DFT results

According to HSE06 on r2SCAN geometries, an In atom (neighbours O at 2.00, 2.13 and 2.15 Å; H at 1.73 Å; nearest metal Zn at 3.29 Å; 1.73 Å from the defect) at an O vacancy holding one H (charge -1; as H on metal; the missing O was bonded to 3 In and 1 Zn; nearest metals Zn at 1.5 Å, Zn at 1.7 Å, Zn at 1.8 Å, Zn at 2.4 Å and Zn at 3.2 Å) in amorphous InGaZnO4 (a-InGaZnO4) (remark: such values missed their lab check, which had only other elements; a learned potential made the glass; metals trap two of the electrons, and in HSE06 such forms are almost never as stable as charge +1; includes a lasting rearrangement of the glass) has a C_Q(¹¹⁵In) of -434 MHz and a η (EFG) of 0.24.